Co₄Mn₂GaSi [No. 129], 2:2 superlattice | DFT (r2SCAN) | net magnetic moment μ 1.1 Bohr magnetons per atom
Nb₆GaPt [No. 200] | DFT (PBEsol) | DOS near E_F (about ±0.4 eV) 1.160 states/eV per atom